Calculated properties

- ScPtAl(001) (Pnma), 15.0 Å thick layer: r2SCAN+SOC DOS within ~0.2 eV of E$_{F}$ 0.533 states/eV per atom
- Y$_{5}$HfN$_{6}$(010) (C2/m), 10.1 Å thick layer: HSE12s DOS within ~0.2 eV of E$_{F}$ 0.233 states/eV per atom
- FeCo$_{4}$Al$_{5}$ (P4/mmm): TM DOS within ~0.2 eV of E$_{F}$ 0.402 states/eV per atom, electron spin polarization in an energy window around E$_{F}$ -28.94 %, largest single-site spin moment (m$_{max}$) 0.315 Bohr magnetons
- Na3CrO4, (100) film, about 10 Å thick (on the ordered crystal's own axes): DFT-PBEsol DOS within ~0.2 eV of E$_{F}$ 0.576 states/eV per atom, electron spin polarization in an energy window around E$_{F}$ 99.92 %, largest single-site spin moment (m$_{max}$) 1.065 Bohr magnetons
- ordered PtSe$_{1.5}$Te$_{0.5}$ (P2/m), two-dimensional structure, thickness of 2 layers: r2SCAN+rVV10 DOS within ~0.2 eV of E$_{F}$ 0.183 states/eV per atom
- ZrTa$_{5}$Ru$_{6}$(001) (P2/m), 20.4 Å thick layer: HISS DOS within ~0.2 eV of E$_{F}$ 0.448 states/eV per atom
- BaTiH$_{4}$(11-20) (R-3m), 6.9 Å thick layer: HSE12s DOS within ~0.2 eV of E$_{F}$ 0.229 states/eV per atom
- ScPd$_{4}$Ga$_{2}$Al(10-10) (R-3m), 3.8 Å thick layer: hybrid DFT (HSE06) DOS within ~0.2 eV of E$_{F}$ 0.359 states/eV per atom
- VMo2C2 (R-3m), (11-20) surface, 10.3 Å film: r2SCAN+SOC DOS within ~0.2 eV of E$_{F}$ 0.669 states/eV per atom
- tricopper silicide (Cu$_{3}$Si) (Pm-3m): DFT (r2SCAN) DOS within ~0.2 eV of E$_{F}$ 0.265 states/eV per atom, mean magnitude of the group velocity on the Fermi surface 10.43 10⁵ m/s
- ordered Hf$_{1.5}$Zr$_{0.5}$Rh(110) (P4/mmm), 9.2 Å thick layer: DFT-PBEsol DOS within ~0.2 eV of E$_{F}$ 0.783 states/eV per atom
- D022 WNi$_{3}$(100), 5.3 Å thick layer: optB86b-vdW DOS within ~0.2 eV of E$_{F}$ 1.093 states/eV per atom
- VIrGa, thin (10-10)-oriented layer, thickness ≈ 12 Å, indices referred to the ordered cell, In substituted for the outermost Ga: DFT (LDA) DOS within ~0.2 eV of E$_{F}$ 0.855 states/eV per atom
- YbPd$_{2}$Si, thin (010)-oriented layer, about 10 Å thick, with gold in place of the outermost palladium: DFT (r2SCAN) (remark: doubtful: the average over energy may be far from the value at the Fermi level itself, and can even change the other way) DOS within ~0.2 eV of E$_{F}$ 2.314 states/eV per atom
- NiAgAl2 (P4/mmm), (110) surface, 10.2 Å film: hybrid DFT (HSE06) (remark: doubtful) DOS within ~0.2 eV of E$_{F}$ 0.258 states/eV per atom
- UPtIn (P-62m): DFT (r2SCAN) DOS within ~0.2 eV of E$_{F}$ 1.141 states/eV per atom, electron spin polarization in an energy window around E$_{F}$ 62.05 %, largest single-site spin moment (m$_{max}$) 2.374 Bohr magnetons